First-principles data

According to hybrid DFT (HSE06), interstitial F in InGaZnO4 in P2/m (Ga and Zn ordered in rows, charge +2, spin 3/2, about Cs symmetry, nucleus: In with 6 O at 2.14 to 2.25 Å, 7.38 Å from the atom with the most spin, mean of 2 alike) has a Voronoi atomic spin population ρ of -0.001 electrons.
At the harmonic transition-state theory on RPBE//rev-vdW-DF2 level, the reaction SiH3Cl* → SiH2Cl* + H* on Si-terminated NbSi2(10-12) precovered with 7.8 CH3 per nm² (1.53 nm² cell) (remark: the surface itself rearranges; the layer rearranges into a higher form than its reference, and a lower one may exist; may include a further rebuilding of the surface) shows a log10 of the site-normalized backward rate constant in s⁻¹ at unit coverages, 300 °C of 8.5.
At the ωB97M-V/C-PCM//B3LYP-D4 level, the cleavage of the Al–O bond by H2O2 (O–O bond retained) in water for the Al(OH)F(H2O)-OAl(OH)2(H2O) cluster model of Al2O3 (3 additional explicit water molecules, 1 M etchant, pathway in which the metal first binds the incoming group) (remark: this method missed its lab check; includes the metal's uptake of water; the metal may hold too few waters; forms with a further bridge, which can be much lower, were left out) shows a reactant-complex free energy at 25 °C, referenced to the free reactants of -36.4 kJ/mol.
At the r²SCAN on r²SCAN+rVV10 geometries level, an As atom (bonded to 3 H, and to Hf of the surface) of intact adsorbed AsH3 on amorphous HfO2 surface at a coverage of 6.7 F atoms per nm² (adsorbed at a surface density of 0.84 × 10¹⁴ per cm²) (remark: one small patch, and a learned potential made the glass; the surface is metastable, as it has a lower form; a bond of the surface opens) shows a ground-state q_Bader(As) of 0.71 e, a final-state partial charge on As from Bader analysis, including the charge of the core hole of 0.55 e and an adsorbate's uptake of Bader electrons in response to core ionisation (overstates the charge transfer) of 0.15.
According to RPBE, cubic VN in Fm-3m (shear plane (111), shear direction [11-2], remaining stresses zero) (remark: in r2SCAN the structure is unstable, or nearly so, even before it's strained) has a shear component of the Cauchy stress at an imposed shear strain of 1.4% of 2.39 GPa, a shear component of the Cauchy stress at an imposed shear strain of 3.5% of 5.89 GPa, a shear component of the Cauchy stress at an imposed shear strain of 7% of 11.2 GPa, a shear component of the Cauchy stress at an imposed shear strain of 10.5% of 14.7 GPa, a shear component of the Cauchy stress at an imposed shear strain of 14% of 17.3 GPa and a shear component of the Cauchy stress at an imposed shear strain of 17.5% of 20.8 GPa.
According to RPBE on rescaled r²SCAN geometries, one S atom captured by the Ta monovacancy in hexagonal TaN in P-6m2 (S coordinated by 2 N, vacancy formation energy included, S from H2S releasing H2, removed Ta referenced to elemental Ta) (remark: not checked against measurements) has a solution energy without ZPE correction of 6.20 eV and an E_sol incl. r2SCAN ZPE of 6.12 eV.
At the r²SCAN+rVV10 level, an O atom (in C6O5W; bonded to C; O-C 1.14 Å) of reacted W(CO)6 (split into C6O5W (on Si and Ti) and O (on Si and Ti)) on clean C54-TiSi2(001) (adsorbed at a surface density of 0.64 × 10¹⁴ per cm²) (remark: the thin slab distorts; the surface is metastable, as it has a lower form; other products may be lower) shows a height above the topmost non-hydrogen atom of the adsorbate-free surface of 3.7 Å.
At the rev-vdW-DF2 level, a 6-layer stack of WSe2 in AbA BcB AbA BcB CaC AbA stacking (stacking notation starts at the bottom, capitals mark anions) (remark: not checked against measurements) shows a unit-cell parameter frozen at the single-layer value of 3.299 Å, an electrostatic potential offset between vacuum plateaus (top minus bottom) of -160.2 mV and an out-of-plane dipole moment per unit area P_2D (positive upward) of -1.418 pC/m.
According to optB88-vdW//rev-vdW-DF2, AlH2(N(CH3)3) adsorbed on Al/Cu-terminated θ-CuAl2(101) (remark: the same calculation in rev-vdW-DF2 missed its lab check) has an E_form using solid Al and CH4, NH3 and H2 gases as references of 1.25 eV.
According to DD-r²SCAN, a Ca_Ga-P_N pair in wurtzite GaN (energetically preferred configuration in each charge state) (remark: not checked against measurements) has a lowest principal elastic dipole moment at charge 0 (positive sign: defect expands the lattice) of 19.2 eV, a median of the three elastic dipole tensor eigenvalues for the defect with charge 0 (positive when the crystal tends to expand) of 37.8 eV and a maximum eigenvalue of the elastic dipole tensor Pij for q = 0 (positive = expansive) of 37.8 eV.
According to HSE06 on r²SCAN geometries, In2O3 (Ia-3) doped on In sites at an atomic ratio Ce/(Ce + In) = 6.25% (1.9×10²¹ cm⁻³) (neutral dopants periodically arranged on sites of symmetry 2 with 6-fold oxygen coordination, undoped lattice constants from r2SCAN, SOC omitted) (remark: not checked against measurements; another form is close in energy, and other methods may prefer it; dopant states pin the Fermi level, so the carrier count is an estimate) has a Fermi level relative to the conduction band minimum of 0.603 eV.
At the r²SCAN+rVV10//rev-vdW-DF2 level, HI adsorbed on Al-terminated RuAl(100) precovered with 13.0 O per nm² (surface cell area 1.07 nm²) (remark: the same calculation in rev-vdW-DF2 missed its lab check on clean surfaces; the surface itself rearranges; the layer rearranges into a lower form than its reference; the layer has a lower arrangement that the search missed; may include a further rebuilding of the surface) shows an adsorption energy ΔE_ads (exothermic negative) of -0.41 eV and an adsorption energy penalty vs. the clean surface (positive = weaker binding) of -0.06 eV.
According to DFT (r2SCAN), a H_i-V_Zr pair in tetragonal Al3Zr in I4/mmm (D0_23 structure) (remark: not checked against measurements) has an E_f − E_f,min for H sites, Al-rich limit bounded by zero native defect formation energy of 0.00 eV, an E_f − E_f,min for H sites, Zr-rich limit bounded by zero native defect formation energy of 2.71 eV and a defect formation energy relative to the lowest-energy H site, with chemical potentials halfway between their extremes of 1.31 eV.
According to RPBE, Co diffusion along the (21-31) twin boundary in hcp Ru (remark: the same calculation in r2SCAN missed its lab check) has a ΔE for moving the solute from its most stable bulk Ru site to the segregation site (negative = downhill) of -0.42 eV.
At the DD-PBE0 on HSE06 geometries level, an In_Ga-Li_Ga pair in monoclinic Ga2O3 (charge -1, spin 1/2, on the Ga site with 4 O at a mean 1.84 Å and the Ga site with 6 O at a mean 2.00 Å, about C1 symmetry, nucleus: In with 6 O at 2.06 to 2.21 Å, part of the defect, 2.17 Å from the atom with the most spin) shows a ¹¹⁵In nuclear quadrupole coupling constant of 167 MHz and a Voronoi atomic spin population ρ of -0.004 electrons.
At the DFT-LDA level, a bilayer of MoSiGeN4 (N-Ge-N-Mo-N-Si-N from the bottom) on MoSiGeN4 (N-Si-N-Mo-N-Ge-N from the bottom) sliding from AbBcBbA BcCaCcB to AbBcBbA CaAbAaC stacking (stacking notation starts at the bottom, capitals mark anions) (remark: not checked against measurements) shows a line energy of a shear domain wall in the Frenkel-Kontorova model of 1.472 eV/nm, a formation energy of a tensile domain wall within the FK model of 2.509 eV/nm and a tensile domain-wall width w from the Frenkel-Kontorova (FK) model of 12.09 nm.
According to binary-encounter-Bethe (BEB) theory on G0W0 levels//ωB97X-D3(BJ), gaseous AuCl(CNMe) (name: chloro(methyl isocyanide)gold) (remark: not checked against measurements) has a ⟨σ_ion v⟩ for Maxwellian electrons at kT_e = 2 eV of 5.8e-16 m³/s, a ⟨σ_ion v⟩ for Maxwellian electrons at kT_e = 3 eV of 4.4e-15 m³/s, a ⟨σ_ion v⟩ for Maxwellian electrons at kT_e = 5 eV of 2.6e-14 m³/s and a ⟨σ_ion v⟩ for Maxwellian electrons at kT_e = 10 eV of 1.3e-13 m³/s.
At the harmonic transition-state theory on optB88-vdW//rev-vdW-DF2 level, the reaction SiH3Cl* → SiH2Cl* + H* on Ru/Si-terminated CsCl-type RuSi(110) precovered with 13.4 O per nm² (0.97 nm² cell) (remark: the same calculation in rev-vdW-DF2 missed its lab check on clean surfaces' barriers; the layer has a lower arrangement that the search missed; the surface itself rearranges; counts from the reactant's rearranged layer; may include a further rebuilding of the surface; may be too fast, as any rise to the separated fragments isn't counted) shows a log10 of the probability of reaction per impinging gas molecule at 300 °C, provided the layer does not block it of -15.1.
At the transition-state theory on RPBE//r²SCAN+rVV10 level, the reaction H* + H* → H2(g) (recombinative desorption) at two neighbouring top atoms (N-H and N-H) on hydrogen-terminated InN(000-1) surface (0.75 ML H coverage, 1.30 nm² surface cell) (remark: r2SCAN+rVV10 missed its lab check on barriers; a spin crossing wasn't calculated) shows a decadic logarithm of the kinetic constant for passing over the barrier, k in s⁻¹, at 400 °C of -19.2, a decadic logarithm of the kinetic constant for passing over the barrier, k in s⁻¹, at 550 °C of -13.0 and a decadic logarithm of the kinetic constant for passing over the barrier, k in s⁻¹, at 700 °C of -8.7.
According to rev-vdW-DF2, the band of the skeletal bend at C bonded to three C and N (mixed with the motion of the slab's own bonds; the lower in wavenumber of 2 such; 3 modes per cell) at the reacting site after the step Si-H* + Mo(NtBu)2(NMe2)2 → Si-Mo(NtBu)2(NMe2)* + HNMe2 on Si(100)-(2×1), with one H on each dimer atom (1.2 nm² cell) (remark: the product may have lower forms) has a mean harmonic wavenumber weighted by IR intensity of 359 cm-1.
At the all-electron r²SCAN ΔSCF on r²SCAN+rVV10 geometries level, a C atom (bonded to H and 2 N) of gaseous imidazole (isolated-molecule calculation) shows a C 1s binding energy shift relative to C bonded to 4 H in gas-phase CH4 of 1.06 eV.
At the HSE06+D3(BJ)//r²SCAN+rVV10 level, 6-atom Bi cluster on a free-standing MoS2 monolayer with 1/16 of the top-layer S atoms removed (lowest-energy structure found, unreacted with the surface) (remark: the same calculation in r2SCAN+rVV10 missed its lab check; each separated part has a vacancy of its own) shows an average adatom–adatom binding energy per atom of the cluster, isolated-adatom reference (positive = attractive) of -0.96 eV and an E_4 + E_2 − EN (adsorbed clusters, N the total number of atoms) of 0.54 eV.
According to DFT (r2SCAN), an In atom (with a share of the trapped electrons; neighbours O at 2.08, 2.09 and 2.28 Å; nearest metal Zn at 2.60 Å; 2.93 Å from the defect) at interstitial H (charge -1; as a hydroxyl; nearest metals Zn at 2.4 Å, In at 2.8 Å, In at 2.9 Å, In at 3.0 Å and In at 3.1 Å) in a-In-Zn-O (cation ratio In:Zn = 2:1) (remark: such values missed their lab check, which had only other elements; a learned potential made the glass; metals trap two of the electrons, and in HSE06 such forms are almost never as stable as charge +1; the sign means little, as η is near 1) has an indium-115 quadrupolar coupling C_Q of 357 MHz and an asymmetry parameter η of the electric field gradient tensor of 0.85.
At the RPBE on r²SCAN geometries level, the recoil ejection of Mo from the surface of pristine Mo(100) after an uptake of 10.1 F atoms nm⁻² (outward normal recoil of Mo (9 Mo-Mo, 2 Mo-F surface bonds, depth 1.43 Å below the top atom), cell area 0.79 nm², 0 K) (remark: the same calculation in r2SCAN missed its lab check on differences between elements' cohesive energies) shows a frozen-geometry removal energy E_rem of neutral Mo of 7.50 eV.